PBEsol, from the optical spectrum predicts that BaBi2Sb [P4/mmm] (wavelength: 532, thickness: 10) has a plasma energy of the free electrons of 6.32 eV.
DFT (PBE) predicts that Cu5Sn [R32] (wavelength: 633, thickness: 10) has a chroma C* of 5, a share of sunlight that a flat surface absorbs of 26 %, a share of daylight that a film 10 nm thick passes of 32 % and a width of the hyperbolic range of photon energy of 0.00 eV.
r2SCAN+rVV10 gives TlC2O2 [C2/m] a density of 5.68 g/cm³, an energy above competing phases of 290 meV/atom and a cohesive energy of 5.36 eV/atom.
DFT (r2SCAN) gives Th2N2Te [I4/mmm] a mean electron effective mass of 0.80 m_e.
an independent-particle absorption spectrum (r2SCAN+rVV10, shifted to HSE06's gap) predicts that silver metaphosphate (AgPO3) [P212121] (gap: HSE06, wavelength: 1550, thickness: 500) has a theoretical height of the onset of absorption above the band gap of 0.56 eV, a refractive index at 1550 nm of 1.76 and a birefringence at 1550 nm of 0.018.
DFT (r2SCAN) predicts that Cs2BiReO6 [Fm-3m] has a formation energy of -1.69 eV/atom.
DFT (r2SCAN) gives LuRuSi [Pnma] a net magnetic moment of 0.00 μB/atom.
DFT (r2SCAN) predicts that PtSi2 [Fm-3m] has a width of the hyperbolic range of photon energy of 0.00 eV, a chroma C* of 6, a lightness L* of 65, a redness a* of -1, a yellowness b* of -6 and a least plasma energy over polarisations of 5.09 eV.
r2SCAN+rVV10 predicts that YAgCdP2 [P3m1] has a theoretical least direct gap of 1.04 eV.
optB86b-vdW, at 0 K, by one route gives PbHg2I6 [P1] a spontaneous polarisation of 23.9 μC/cm².
DFT (PBEsol) predicts that antiperovskite Lu3InN [Pm-3m] has a density of 11.02 g/cm³ and a states at Fermi level of 0.36 per eV per atom.
As measured, Pt3Al (phase not stated) has a density of 17.453 g/cm³ (X-ray). r2SCAN+rVV10 predicts that γ′-Pt3Al has a density of 17.43 g/cm³, an energy above competing phases of 15 meV/atom, a cohesive energy of 6.19 eV/atom and a states at Fermi level of 0.69 per eV per atom.
DFT (r2SCAN) gives NaAuIn2 [Cmcm] a theoretical band gap of 0.00 eV.
DFT (r2SCAN) predicts that KCdTl [Imma] has a width of the hyperbolic range of photon energy of 0.00 eV, a chroma C* of 6, a lightness L* of 91, a redness a* of -1, a yellowness b* of 6 and a least plasma energy over polarisations of 3.89 eV.
DFT (PBEsol) gives Na2LiMg3Sb3 [P-6] a net magnetic moment of 0.00 μB/atom.
hybrid DFT (HSE06) predicts that PbSnI4 [Pmm2] has a theoretical least direct gap of 2.06 eV and a theoretical band gap with spin-orbit coupling of 1.63 eV.
hybrid DFT (HSE06) gives Tl4CaO3 [R-3m] a net magnetic moment of 0.00 μB/atom.
DFT (PBEsol) predicts that Pd4In3Ga [Im-3m] has a net magnetic moment of 0.00 μB/atom.
DFT (r2SCAN) predicts that TlPb2Ta3O10 [Cmcm] has a density-of-states mass of the electrons of 5.38 mₑ, an electron mass in the lightest direction of 0.42 mₑ, an electrons' distance to the next band at their edge of 0.02 eV, a density-of-states mass of the holes of 1.40 mₑ, a hole mass in the lightest direction of 0.38 mₑ and a holes' distance to the next band at their edge of 0.89 eV.
DFT (r2SCAN) gives K2CaSiTe4 [I-42m] an electronic permittivity by r2SCAN of 5.55.
r2SCAN+rVV10 gives K2In2Al3F13 [P-1] a theoretical band gap of 2.59 eV.
DFT (r2SCAN) gives La2In [Cmmm] a density of 6.71 g/cm³, an energy above competing phases of 65 meV/atom, a cohesive energy of 3.85 eV/atom and a states at Fermi level of 1.36 per eV per atom.
a calculation of effective masses (r2SCAN on HSE06's structure, without spin-orbit coupling) gives AlGeSbO6 [P312] a mean hole mass of 2.33 mₑ, a density-of-states mass of the electrons of 0.27 mₑ, an electron mass in the lightest direction of 0.26 mₑ, an electron mass in the heaviest direction of 0.29 mₑ, a density-of-states mass of the holes of 6.68 mₑ and a hole mass in the lightest direction of 0.86 mₑ.
r2SCAN+rVV10 predicts that Ti2WS8 [Pm] has a volume of 19.1 Å³/atom.
DFT (r2SCAN) gives TaReC2 [P-6m2] a spin polarisation of the current, negative for the minority spin of 0.0 %, a lowest plasma frequency of any direction of 1.72 eV, a highest plasma frequency of any direction of 1.90 eV, a resistivity times mean free path of 63.6 10⁻¹⁶ Ω m², a resistivity times mean free path, along the best axis of 62.2 10⁻¹⁶ Ω m² and a resistivity times mean free path, along the worst axis of 64.3 10⁻¹⁶ Ω m².
DFT (r2SCAN) predicts that LaBiO2Cl2 [P4mm] has an electronic permittivity by r2SCAN of 4.82.
DFT (PBE) gives PtGaGe [F-43m] a net magnetic moment of 0.00 μB/atom.
r2SCAN+rVV10 predicts that CaNi2B2 [I4/mmm] has a formation energy of -0.29 eV/atom.
DFT (r2SCAN) predicts that silver hexafluorotantalate (AgTaF6) [R-3] has a theoretical least direct gap of 4.27 eV.
DFT (r2SCAN) gives BaZn3S4 [I-4m2] a volume of 21.6 Å³/atom.
hybrid DFT (HSE06) predicts that Na3AuO [Pm-3m] has a theoretical band gap of 1.80 eV.
DFT (PBEsol) gives Mg9NiCu8Sn9 [P31m] a formation energy of -0.20 eV/atom.